Computed values

formula & system & method & remark & result \\
\hline
amorphous Al2O3 with 7.2 OH per nm² & reaction O-[C3H9Si]* + GaCl3 → O-GaCl2* + [C3H9Si]Cl at a full inhibitor layer of (dimethylamino)trimethylsilane (bound by SiMe3(NMe2) + H* → SiC3H9* + C2H7N; 2.7 per nm²), 1.11 nm² cell, gas at 10 Pa & transition-state theory on rev-vdW-DF2//r²SCAN+rVV10 & not checked against measurements; one patch of a glass that a learned potential made; the slab has a lower form; with estimated vibrations & log k (base 10, k in s⁻¹) for the surface reaction from the adsorbed state at 250 °C -1.5 \\
amorphous SiO2 with 4.1 OH per nm² & reaction O-H* + MoO2Cl2 → O-MoO2Cl* + HCl at a full inhibitor layer of ethanol (bound by EtOH + OH* → C2H5O* + H2O; 3.4 per nm²), 1.45 nm² cell, gas at 10 Pa & transition-state theory on HSE06-D3(BJ)//r²SCAN+rVV10 & not checked against measurements; one patch of a glass that a learned potential made; the slab has a lower form; with estimated vibrations & log k (base 10, k in s⁻¹) for the surface reaction from the adsorbed state at 400 °C 2.3 \\
amorphous HfO2 with 6.7 OH per nm² & reaction O-H* + Hf(MeCp)2Me2 → O-Hf(MeCp)2Me* + CH4 (Hf(MeCp)2Me2 = dimethylbis(methylcyclopentadienyl)hafnium) at a full inhibitor layer of butanethiol (bound by BuSH + OH* → C4H9S* + H2O; 3.3 per nm²), 1.19 nm² cell, gas at 10 Pa & transition-state theory on HSE06-D3(BJ)//r²SCAN+rVV10 & not checked against measurements; a surface atom is drawn up, over an unknown barrier; an unconfirmed saddle; one patch of a glass that a learned potential made; with estimated vibrations & log k (base 10, k in s⁻¹) for the surface reaction from the adsorbed state at 250 °C -9.4 \\
bare Mo(110) slab & reaction MoOCl4 → MoOCl3* + Cl* at a full inhibitor layer of butanal (bound by butanal → C4H7O* + ½ H2; 5.9 per nm²), lateral cell area 1.54 nm², under 10 Pa of gas & transition-state theory on rev-vdW-DF2//r²SCAN+rVV10 & not checked against measurements; an unconfirmed saddle; each molecule is taken to wait as the bound ion; the adsorbed precursor is ionized, so this holds only at about one per cell; the inhibitors move aside, over an unknown barrier; with estimated vibrations & log k (base 10, k in s⁻¹) for the surface reaction from the adsorbed state at 400 °C -3.7 \\
bare Cu(111) slab & reaction AlMe2(OiPr) → C5H12AlO* + H* (by C-H scission; AlMe2(OiPr) = isopropoxodimethylaluminium) at a full inhibitor layer of acetylacetone (enol) (bound by Hacac → C5H7O2* + ½ H2; 2.7 per nm²), lateral cell area 1.48 nm², under 10 Pa of gas & transition-state theory on rev-vdW-DF2//r²SCAN+rVV10 & not checked against measurements; the inhibitors move aside, over an unknown barrier; with estimated vibrations & log k (base 10, k in s⁻¹) for the surface reaction from the adsorbed state at 250 °C -7.4 \\
bare TiN(100) & reaction [C2H6N]* + Ru(C6H6)(chd) → [C2H6N]Ru(C6H6)* + chd (Ru(C6H6)(chd) = (benzene)(1,3-cyclohexadiene)ruthenium) at a full inhibitor layer of bis(dimethylamino)dimethylsilane (bound by SiMe2(NMe2)2 → SiC4H12N* + C2H6N*; 1.1 per nm²), less one molecule per cell,, 1.78 nm² cell, gas at 10 Pa & transition-state theory on rev-vdW-DF2//r²SCAN+rVV10 & not checked against measurements; from a constrained structure, not a true saddle; its electronic state is in doubt; with estimated vibrations & log k (base 10, k in s⁻¹) for the surface reaction from the adsorbed state at 250 °C -23.6 \\
bare W(110) slab & reaction WCl5 → WCl4* + Cl* at a full inhibitor layer of acetic acid (bound by AcOH → C2H3O2* + ½ H2; 7.4 per nm²), lateral cell area 1.48 nm², under 10 Pa of gas & transition-state theory on optB88-vdW//r²SCAN+rVV10 & not checked against measurements; from a constrained structure, not a true saddle; the adsorbed precursor is ionized, so this holds only at about one per cell; with estimated vibrations & log k (base 10, k in s⁻¹) for the surface reaction from the adsorbed state at 400 °C -27.5 \\
hydroxylated monoclinic ZrO$_2$(-111) with 4.5 bridging OH nm⁻² & reaction MoCl5 → MoCl4* + Cl* at a full inhibitor layer of acetic acid (bound by AcOH + OH* → C2H3O2* + H2O; 4.5 per nm²), less one molecule per cell,, lateral cell area 1.33 nm², under 10 Pa of gas & transition-state theory on optB88-vdW//r²SCAN+rVV10 & not checked against measurements; a higher saddle may lie on the way; an unconfirmed saddle; with estimated vibrations & log k (base 10, k in s⁻¹) for the surface reaction from the adsorbed state at 400 °C 7.3 \\